[the study of a defect in HSE06 (with r2SCAN's lattice and size correction)] 6H-SiC (space group P63mc), O on Si's site: donor level below the CBM (HSE06) = 1.77 eV, HSE06 defect acceptor level above the VBM = 1.64 eV, deepest defect energy level above the VBM or below the CBM, whichever is closer (DFT-HSE06) = 1.27 eV